Q: What does r2SCAN+rVV10 give for a surface O atom (bonded to Si, and to Hf of the adsorbate; level with the adsorbate-free surface's top heavy atom) beside the adsorbed product of the step (O)2HfCl2* + H2O → (O)2HfCl(OH)* + HCl (earlier: HfCl4 binds at O-H and loses Cl as HCl, then the grafted group loses Cl as HCl to another O-H) on amorphous SiO2 with 4.1 OH per nm² (coverage 0.69 per nm²) (remark: one small patch, and a learned potential made the glass; the surface is metastable, as it has a lower form; the product may have lower forms)?
A: The bond length O-Si is 1.60 Å and the bond length O-Hf (to the adsorbate) is 1.95 Å.